First-principles data

MgMnN2 in R-3m / r2SCAN meta-GGA / ratio of bulk modulus to shear modulus: 1.26 / longitudinal acoustic velocity: 9.55 km s⁻¹ / shear sound velocity: 5.93 km s⁻¹ / mean sound velocity vm: 6.54 km s⁻¹ / ΘD: 934 K / κL,min: 2.7 W/(m·K)
ordered YCu2Ga1.5Al0.5 in P-4m2 / r2SCAN meta-GGA (remark: metallic, and in good metals electrons carry most of the heat) / ratio of bulk modulus to shear modulus: 2.47 / longitudinal acoustic velocity: 4.95 km s⁻¹ / shear sound velocity: 2.54 km s⁻¹ / mean sound velocity vm: 2.84 km s⁻¹ / ΘD: 330 K / κL,min: 0.85 W/(m·K)
HfNiGe in Pnma / r2SCAN meta-GGA (remark: metallic, and in good metals electrons carry most of the heat) / ratio of bulk modulus to shear modulus: 1.82 / longitudinal acoustic velocity: 5.13 km s⁻¹ / shear sound velocity: 2.89 km s⁻¹ / mean sound velocity vm: 3.21 km s⁻¹ / ΘD: 387 K / κL,min: 0.99 W/(m·K)
La2SnAs in Cmcm / r²SCAN+rVV10 (remark: metallic, and in good metals electrons carry most of the heat) / ratio of bulk modulus to shear modulus: 1.84 / longitudinal acoustic velocity: 4.19 km s⁻¹ / shear sound velocity: 2.35 km s⁻¹ / mean sound velocity vm: 2.62 km s⁻¹ / ΘD: 249 K / κL,min: 0.50 W/(m·K)
PdSiF6 in R-3 / r2SCAN meta-GGA / ratio of bulk modulus to shear modulus: 1.29 / longitudinal acoustic velocity: 4.29 km s⁻¹ / shear sound velocity: 2.65 km s⁻¹ / mean sound velocity vm: 2.92 km s⁻¹ / ΘD: 384 K / κL,min: 1.0 W/(m·K)
Ru4PdGa5 in P4/mmm / r2SCAN meta-GGA (remark: metallic, and in good metals electrons carry most of the heat) / ratio of bulk modulus to shear modulus: 2.30 / longitudinal acoustic velocity: 5.62 km s⁻¹ / shear sound velocity: 2.95 km s⁻¹ / mean sound velocity vm: 3.30 km s⁻¹ / ΘD: 411 K / κL,min: 1.1 W/(m·K)
Ti3Te in I-4 / r2SCAN meta-GGA (remark: metallic, and in good metals electrons carry most of the heat) / ratio of bulk modulus to shear modulus: 2.78 / longitudinal acoustic velocity: 5.31 km s⁻¹ / shear sound velocity: 2.62 km s⁻¹ / mean sound velocity vm: 2.94 km s⁻¹ / ΘD: 331 K / κL,min: 0.84 W/(m·K)
BeZnGe2As4 in I-4 / r2SCAN meta-GGA / ratio of bulk modulus to shear modulus: 1.45 / longitudinal acoustic velocity: 5.25 km s⁻¹ / shear sound velocity: 3.15 km s⁻¹ / mean sound velocity vm: 3.48 km s⁻¹ / ΘD: 375 K / κL,min: 0.84 W/(m·K)